Calculated properties

RPBE on rescaled rev-vdW-DF2 geometries predicts that substitutional Ge at the Pt site 4.0 Å below the Si-terminated PtSi(011) surface (axes b < a < c) (remark: the same calculation in rev-vdW-DF2 missed its lab check on pure metals) has an energy to replace one platinum atom with germanium using the elemental solids as reservoirs of 3.11 eV.

RPBE on rescaled rev-vdW-DF2 geometries predicts that substitutional Ni at a site 4.4 Å below the W(110) surface (remark: the same calculation in rev-vdW-DF2 missed its lab check on pure metals) has a substitution energy relative to bulk W and ferromagnetic bulk Ni of 1.05 eV.